Calculated properties

NbZr2HfN4 [P4/mmm], Bi_Zr, 1 in 8; TM; density of states N(E) averaged over approximately E_F ± 0.4 eV 0.350 states/eV per atom
Co6Sc2B [Fm-3m], Co_B^0, 36-atom cell; r2SCAN; density of states N(E) averaged over approximately E_F ± 0.4 eV 0.618 states/eV per atom; near-E_F spin polarization -74.39 %; total spin moment m_s of the cell 22.82 Bohr magnetons; largest local magnetic moment (spin contribution) 1.946 Bohr magnetons
AlCuPt2 [P4/mmm], Na_Al, 1 in 8; r2SCAN; density of states N(E) averaged over approximately E_F ± 0.4 eV 0.244 states/eV per atom
NiAs-type CuSn, Ag_Cu, 1 in 16; r2SCAN (remark: doubtful); density of states N(E) averaged over approximately E_F ± 0.4 eV 0.289 states/eV per atom
Sn5Te7 [P-3m1], Sb substituting for Sn (site 3 of 3), 5% Sb; rVV10; density of states N(E) averaged over approximately E_F ± 0.4 eV 0.601 states/eV per atom
Al4Cu2NiIr [Cmm2]; r2SCAN+rVV10; density of states N(E) averaged over approximately E_F ± 0.4 eV 0.270 states/eV per atom
Zn4CaSi3 [P4/mmm]; SCAN+rVV10; density of states N(E) averaged over approximately E_F ± 0.4 eV 0.187 states/eV per atom
Al5Co [I4/mcm], V_Co^0, 24-atom cell; HLE17; density of states N(E) averaged over approximately E_F ± 0.4 eV 0.356 states/eV per atom